CCSD(T)//ωB97X-D3(BJ) predicts that the gas-phase dissociative ionization e⁻ + BEtCl2 → BEtCl⁺ + Cl + 2 e⁻ (remark: not checked against measurements) has a thermochemical onset at 0 K of 11.79 eV.

ωB97M-V//ωB97X-D3(BJ) gives the gas-phase dissociative ionization e⁻ + In(C5Me5)Me → InMe + C5Me5⁺ + 2 e⁻ (remark: not checked against measurements) a thermochemical onset at 0 K of 7.78 eV.

r²SCAN-D4//ωB97X-D3(BJ) gives the gas-phase dissociative electron attachment e⁻ + Pt(MeCp)Me2 → PtMe2 + MeCp⁻ (remark: not checked against measurements) a thermochemical onset at 0 K of 0.72 eV.

ωB97M-V//ωB97X-D3(BJ) gives the reaction GeCl(NH2)3(g) + e⁻ → GeCl(NH2)2⁺(g) + NH2(g) + 2e⁻ (remark: not checked against measurements) a thermochemical onset at 0 K of 10.51 eV.

ωB97M-V//ωB97X-D3(BJ) predicts that the polar dissociation of an isolated VOCl3 molecule to VOCl2⁺ and Cl⁻ by electron impact (remark: not checked against measurements) has a thermochemical onset at 0 K of 9.55 eV.

B2GP-PLYP-D3(BJ)//ωB97X-D3(BJ) predicts that the gas-phase dipolar dissociation e⁻ + ClNO2 → ClNO⁺ (ion–neutral complex) + O⁻ + e⁻ (remark: not checked against measurements) has a thermochemical onset at 0 K of 12.05 eV.

PBE0-D3(BJ)//ωB97X-D3(BJ) gives the gas-phase dissociative electron attachment e⁻ + Si(NEtMe)(OMe)3 → Si(NEtMe)(OMe)2⁻ + OCH3 (remark: not checked against measurements) a thermochemical onset at 0 K of 3.77 eV.

CCSD(T)//ωB97X-D3(BJ) gives the gas-phase electron-impact dissociative ionization e + SnH2(AsH3) → SnH(AsH3)⁺ + H + 2e (remark: not checked against measurements) a thermochemical onset at 0 K of 9.11 eV.

ωB97M-V//ωB97X-D3(BJ) gives the gas-phase dissociative ionization e⁻ + MeN=CH2 → CH2NCH2⁺ + H + 2 e⁻ (parent molecule: N-methylmethanimine) a thermochemical onset at 0 K of 10.51 eV.

B2GP-PLYP-D3(BJ)//ωB97X-D3(BJ) gives the gas-phase dissociative electron attachment e⁻ + SiMe3(OCH2CF3) → SiMe2(OCH2CF3)⁻ + CH3 (remark: not checked against measurements) a thermochemical onset at 0 K of 2.62 eV.

ωB97M-V//ωB97X-D3(BJ) predicts that the gas-phase dissociative ionization e⁻ + SiMe3(CF3) → SiMe3⁺ + CF3 + 2 e⁻ (remark: not checked against measurements) has a thermochemical onset at 0 K of 10.20 eV.

r²SCAN-D4//ωB97X-D3(BJ) gives the gas-phase dissociative ionization e⁻ + C6F5 → C6F4⁺ (SMILES Fc1c#cc(F)c(F)c1F) + F + 2 e⁻ (parent molecule: pentafluorophenyl radical) (remark: not checked against measurements) a thermochemical onset at 0 K of 13.69 eV.

B2GP-PLYP-D3(BJ)//ωB97X-D3(BJ) predicts that the gas-phase ion-pair formation e⁻ + 4-NCC6H4NH2 → C7H4N⁺ (SMILES N#Cc1cc[c]cc1) + NH2⁻ + e⁻ (parent molecule: 4-aminobenzonitrile) (remark: not checked against measurements) has a thermochemical onset at 0 K of 12.69 eV.

B2GP-PLYP-D3(BJ)//ωB97X-D3(BJ) gives the gas-phase dissociative electron attachment e⁻ + SiMe2F2 → SiMeF2 + CH3⁻ (remark: not checked against measurements) a thermochemical onset at 0 K of 4.14 eV.

ωB97M-V//ωB97X-D3(BJ) gives the gas-phase dissociative ionization e⁻ + GaMe(OSiH3) → GaMe + SiH3O⁺ (rearranged) + 2 e⁻ (remark: not checked against measurements) a thermochemical onset at 0 K of 9.19 eV.

B2GP-PLYP-D3(BJ)//ωB97X-D3(BJ) predicts that the gas-phase dissociative ionization e⁻ + GaBr3(py) → GaBr3 + pyridine⁺ + 2 e⁻ (py: pyridine) (remark: not checked against measurements) has a thermochemical onset at 0 K of 10.63 eV.

CCSD(T)//ωB97X-D3(BJ) gives the polar dissociation of an isolated POBr2 molecule to POBr⁺ and Br⁻ by electron impact (remark: not checked against measurements) a thermochemical onset at 0 K of 8.39 eV.

r²SCAN-D4//ωB97X-D3(BJ) predicts that the gas-phase dissociative ionization e⁻ + NiF2 → NiF⁺ + F + 2 e⁻ (remark: not checked against measurements) has a thermochemical onset at 0 K of 14.52 eV.

PBE0-D3(BJ)//ωB97X-D3(BJ) gives the gas-phase dissociative electron attachment e⁻ + In(NEtMe)3 → In(NEtMe)2 + NEtMe⁻ (remark: not checked against measurements) a thermochemical onset at 0 K of 1.65 eV.

B2GP-PLYP-D3(BJ)//ωB97X-D3(BJ) gives dissociative electron capture by gaseous CH2F2 to give CHF2⁻ and atomic hydrogen (remark: not checked against measurements) a thermochemical onset at 0 K of 3.61 eV.

B2GP-PLYP-D3(BJ)//ωB97X-D3(BJ) predicts that the gas-phase dissociative ionization e⁻ + TaF4(OiPr) → TaF3(OiPr) + F⁺ + 2 e⁻ (remark: not checked against measurements) has a thermochemical onset at 0 K of 23.48 eV.

r²SCAN-D4//ωB97X-D3(BJ) gives the gas-phase ion-pair formation e⁻ + MoCp(OMe) → MoCp⁺ + OCH3⁻ + e⁻ (remark: not checked against measurements) a thermochemical onset at 0 K of 9.24 eV.

ωB97M-V//ωB97X-D3(BJ) predicts that the gas-phase dissociative electron attachment e⁻ + GeH2(OH) → GeH2 + OH⁻ (remark: not checked against measurements) has a thermochemical onset at 0 K of 1.37 eV.

PBE0-D3(BJ)//ωB97X-D3(BJ) gives the gas-phase dissociative electron attachment e⁻ + Zn(dmae)2 → Zn(dmae)⁻ (rearranged) + dmae (dmae: 2-dimethylaminoethoxo) (remark: not checked against measurements) a thermochemical onset at 0 K of 2.79 eV.